crystal, symmetry, case, theory, remark, result
Ca3BSbO3, P63/mmc, "Ge_B defect, 1 of 6 replaced", r2SCAN+D3(BJ)-ATM, -, substitution energy 4.23 eV
ZrSi2O6, C2/c, "(001) surface, 5.1 Å film", r2SCAN+rVV10, -, surface energy 1.76 J/m2
YMn2Al5, I4/mmm, "neutral Y-on-Al antisite (12-fold site), 32-atom cell", HSE06, -, density of states within about 0.4 eV of the Fermi level 0.326 states/eV per atom; spin polarisation near the Fermi level -24.41 %; largest spin moment on one atom 3.814 μB
Cs3Rb2AuSb2, R-3m, -, HSE06, -, energy of formation -0.51 eV/atom
Y2PtSi(010), Amm2, d_slab = 9.9 Å, TASK, -, theoretical band gap 0.00 eV
Sr2Ni3(110), Cmce, d_slab = 4.5 Å, mBEEF, doubtful: it includes the strain energy of another functional's geometry, surface energy 0.61 J/m2
Bi5Sb7, Cm, "(010) surface, 13.2 Å film", r2SCAN, "doubtful: the cells may differ in a second way, such as a distortion that only some of them made, so their differences needn't come from the stated change", shortest distance between two atoms 2.897 Å
Nb2CuCS2, P3m1, -, HSE06, -, density of states within about 0.2 eV of the Fermi level 0.199 states/eV per atom
Y2CoZn, P4/mmm, -, HSE06, -, density of states within about 0.2 eV of the Fermi level 0.430 states/eV per atom; spin polarisation near the Fermi level 15.68 %; largest spin moment on one atom 1.672 μB
Ca3NiIn3Ge2, P-62m, -, PET-OMat-S (machine-learned potential), without LO-TO splitting, top optical phonon 198 cm-1
Ni6AuZn5, P2/m, "(001) surface, 18.7 Å film", PBEsol, doubtful: the cell's symmetry or starting geometry may have kept it from a lower structure, surface energy 1.81 J/m2
SbVO4, P21/c, -, SevenNet-0 (machine-learned potential), not the ground state, shear modulus (Hill average) 74.98 GPa; Young's modulus (Hill average) 197.2 GPa; Poisson's ratio (Hill average) 0.315; longitudinal speed of sound in a polycrystal 6.991 km/s; transverse speed of sound in a polycrystal 3.631 km/s; elastic Debye temperature 535.7 K
TiPd4Au3, I4/mmm, "neutral H interstitial, 32-atom cell, from the pure elements", HSE06, doubtful: it includes the strain energy of another functional's geometry, defect formation energy 0.23 eV
In6Se7S, C2/m, close pair, r2SCAN+rVV10, doubtful: it includes the strain energy of another functional's geometry, interaction energy of the pair (negative for attraction) -0.006 eV
Ti2Ge(10-10), P-62m, d_slab = 11.9 Å, LDA, -, density of states within about 0.2 eV of the Fermi level 1.057 states/eV per atom
TaCuGe2, P4/nmm, "Cu_Ta^× defect, 32 atoms/cell", BLYP, -, density of states within about 0.4 eV of the Fermi level 0.255 states/eV per atom
Ti3Au4Al, I4/mmm, -, PET-OMat-S (machine-learned potential), -, energy of formation -0.42 eV/atom
TiS3, -, "S_Ti^× defect in a sheet, 32 atoms/cell", PBEsol, doubtful, electron affinity 4.93 eV
CsAlBiH, P3m1, -, SevenNet-l3i5 (machine-learned potential), -, shear modulus (Hill average) 7.21 GPa; Young's modulus (Hill average) 18.36 GPa; elastic constant C11 25.94 GPa; elastic constant C12 12.88 GPa; elastic constant C13 5.25 GPa; elastic constant C33 24.61 GPa
Y4Au3Zn, Pmm2, "Vac_Zn^× defect, 32-atom supercell, elemental reference states", r2SCAN, -, defect formation energy 1.13 eV
Na2H4NiSe2O10, P-1, -, r2SCAN+rVV10, -, largest spin moment on one atom 1.719 μB
Hf2TaSe6, R-3, "2D sheet, 3 layers thick", HSEsol, -, work function 5.02 eV
HfZrO4, I41/a, "neutral Zr-on-Hf antisite, 24-atom cell, from the pure elements", MACE-MPA-0 (machine-learned potential), -, defect formation energy 0.60 eV
Bi5SbS4Te5, P1, "neutral Bi vacancy (site 2 of 5), 30-atom cell", rVV10, -, mean outward shift of the defect site's first shell of neighbours 0.087 Å; largest shift of a host atom 0.414 Å